Computed values

crystal	symmetry	method	energy at which direct absorption first reaches 1 per micrometre [eV]	computed E_onset − Eg [eV]	energy at which direct absorption first reaches 10 per micrometre [eV]	absorption coefficient at 589 nm from direct transitions [per μm]	ideal solar cell efficiency for a 0.5 μm thick absorber with direct absorption only [%]
SrSn4(PO4)6	R-3	r2SCAN shifted to the HSE06 gap	6.59	0.79	7.11	0.00	0.0